Computed values

PtCoO$_{2}$ delafossite, -3% uniaxial strain along [11-20] / GGA-PBEsol / electronic DOS in a window of about ±0.2 eV centered on the Fermi energy 0.215 states/eV per atom / applied uniaxial stress (σ > 0 for tension) -9.438 GPa
HfTi$_{4}$Se$_{10}$ [P-3m1, #164], at 4.5 GPa / PBE+D3(BJ) / electronic DOS in a window of about ±0.4 eV centered on the Fermi energy 0.300 states/eV per atom
NaBaTiBiO6 [F-43m], pressure: 12 GPa / r²SCAN / V/N 12.4 A^3/atom
NaLiBi$_{2}$O$_{6}$ [R3, #146] / LDA / V/N 12.4 A^3/atom
AlLuO3 [P3m1] / GGA-PBEsol / ε(0) 12.0; vs expt.: AlLuO3 (hexagonal): static permittivity 10 (film, accumulation capacitance)
CoPtCu [I4mm, #107] / GGA-PBE / magnetization M 0.71 μB/atom
TiBr3, sheet, +0.75% biaxial strain in its plane / LDA / largest single-site spin moment (m$_{max}$) 0.837 Bohr magnetons / strain energy 0.511 meV per atom / mean normal membrane stress (tension positive) 0.323 N/m
cubic Laves phase LuAl$_{2}$ / GGA-PBEsol (remark: without LO-TO splitting) / maximum zone-center phonon frequency (no LO-TO splitting) 432 cm-1